formula	symmetry	method	result
Nd₂US₅	Pnma, #62	r2SCAN	mean atoms-in-molecules (AIM) charge on Nd 1.97 e; mean atoms-in-molecules (AIM) charge on U 2.14 e; mean atoms-in-molecules (AIM) charge on S -1.21 e
BeMoN₂	P6₃mc, #186	r2SCAN	computed band gap 0.97 eV
Zr₂PdZn₂	C2/m, #12	r2SCAN	E_f -0.39 eV atom⁻¹
Hf₂Ti₃Bi₂	C2/m, #12	r2SCAN	orbital-resolved DOS at EF for Hf 5d (eV⁻¹ per Hf atom) 0.41; orbital-resolved DOS at EF for Ti 3d (eV⁻¹ per Ti atom) 0.78; orbital-resolved DOS at EF for Bi 6s (eV⁻¹ per Bi atom) 0.012; orbital-resolved DOS at EF for Bi 6p (eV⁻¹ per Bi atom) 0.076
K₃AcPu₂S₆	C2/m, #12	r2SCAN+rVV10	magnetic moment 0.83 μ_B/atom
MgScInS₄	Imma, #74	r2SCAN+SOC	VB split-off energy 0.088 eV; spin-orbit-induced spin splitting in the valence band 0.00 meV; α (VB spin splitting) 0.00 eV Å; magnitude of the conduction-band spin splitting 0.00 meV; spin-splitting strength α in the conduction band 0.00 eV Å
BaMg₃TiN₄	Cm, #8	r2SCAN	bulk modulus K 114 GPa
C₁₃H₁₈N₄O₂S	P1̄, #2	r2SCAN+rVV10 shifted to the HSE06 gap	589 nm refractive index along an indicatrix axis inclined at 35° to a 1.69; refractive index at 589 nm in a direction 19° from the b axis 1.79; refractive index n for 589 nm light polarised at 5° to the c axis 1.84
Sc₅Cu₄In	P4/mmm, #123	r2SCAN	modulus of rigidity (G) 44.7 GPa; Young's modulus 115 GPa; Poisson's ratio 0.29; density 5.47 g/cm3; bulk modulus (K) 90.3 GPa; universal anisotropy 0.44
TiCu₃Zn₉	C2/m, #12	r2SCAN	Cu–Cu nearest-neighbor distance 2.45 Å; dNN(Cu–Zn) 2.45 Å; dNN(Ti–Zn) 2.93 Å
Sr₂NiPdN	P4/mmm, #123	r2SCAN	(ρλ)_max (worst transport axis) 104 ×10⁻¹⁶ Ω m²
CsRbCoCl₄	P2₁/m, #11	r2SCAN+U+rVV10 shifted to the HSE06 gap	direct absorption edge (α = 1 μm⁻¹) 4.71 eV; computed blueshift of the absorption onset from the bandgap 0.04 eV; direct absorption edge (α = 10 μm⁻¹) 4.89 eV; direct absorption coefficient at 589 nm 0.00 per μm; theoretical maximum power conversion efficiency of a 0.5 μm thick solar cell from direct absorption 0.0 %
Cs₃NaBe₂F₈	P3̄m1, #164	r2SCAN	electron effective mass 0.50 m0
CsBeAsO₄	Pna2₁, #33	r2SCAN	bulk modulus K 56 GPa
Sr₂CaCu₉	R3̄m, #166	r2SCAN	reflectance at 450 nm 55 %; reflectance at 550 nm 58 %; reflectance at 633 nm 67 %; reflectance at 650 nm 70 %
Mg5CrS6	C2/m	r2SCAN	number of electrons in occupied 3d states per Cr atom 4.7; barycentre of the filled part of the Cr 3d band referenced to the valence band edge Ev -2.26 eV; number of electrons in occupied 3p states per S atom 5.4; barycentre of the filled part of the S 3p band referenced to the valence band edge Ev -4.13 eV